Simulation summary

According to DFT (PBEsol), aluminium nitride (+0.5% biaxial strain parallel to (10-10)) has a reciprocal of the direction-averaged inverse hole effective mass of 0.646 m₀. At the rev-vdW-DF2 level, Ge2SSe [Pmn21] (+0.8% biaxial strain in the (010) plane) shows a reciprocal of the direction-averaged inverse hole effective mass of 0.355 m₀, an E(ε) − E(0) of 0.717 meV per atom and a mean in-plane normal stress in the tension-positive convention of 0.742 GPa. According to SCAN, YScN2 [R-3m] has a reciprocal of the direction-averaged inverse hole effective mass of 0.368 m₀. According to DFT (PBEsol), ordered Mg$_{0.5}$Zn$_{0.5}$O [Cm] (under 12 GPa) has a reciprocal of the direction-averaged inverse hole effective mass of 0.915 m₀. According to PW91, sodium bromide [Pm-3m] has a reciprocal of the direction-averaged inverse hole effective mass of 1.013 m₀. According to WC, TiSiC$_2$ [R3m] (-2% biaxial strain parallel to (0001)) has a reciprocal of the direction-averaged inverse hole effective mass of 1.373 m₀. According to rev-vdW-DF2, Al4Se3S [Cm] has a reciprocal of the direction-averaged inverse hole effective mass of 0.453 m₀. At the DFT (PBE) level, Sr$_2$HfTiO$_6$ [I4/m] (+3.6% biaxial strain parallel to (001)) (remark: doubtful) shows a reciprocal of the direction-averaged inverse hole effective mass of 1.673 m₀. At the GLLB-SC level, double perovskite Cs2CuBiCl6 [Fm-3m] (at 4 GPa) shows a reciprocal of the direction-averaged inverse hole effective mass of 0.434 m₀. According to DFT (PBEsol), 6H-carborundum (under biaxial strain of +4.5% in the (0001) plane, other dimensions fixed) has a reciprocal of the direction-averaged inverse hole effective mass of 0.507 m₀, an E(ε) − E(0) of 71.33 meV per atom and a mean in-plane normal stress in the tension-positive convention of 22.28 GPa. Measurements on unstrained SiC (6H, P63mc) find a hole mass of 1 m_e (single overall value). According to DFT (PBE), InAgZr$_2$O$_6$ [I-42m] (at the lattice parameters of InAgTi$_2$O$_6$) has a reciprocal of the direction-averaged inverse hole effective mass of 2.378 m₀. According to DFT (PBE), InGaAl₂N₄ [Cm] ((001)-plane biaxial strain: -2%) has a reciprocal of the direction-averaged inverse hole effective mass of 0.530 m₀, an E(ε) − E(0) of 9.698 meV per atom and a mean in-plane normal stress in the tension-positive convention of -6.439 GPa.